Calculated properties

At the r2SCAN meta-GGA level, Ti3Nb2V2N7 (R3m) (+1.5% biaxial strain in the (0001) plane) shows a theoretical energy gap of 0.0 eV.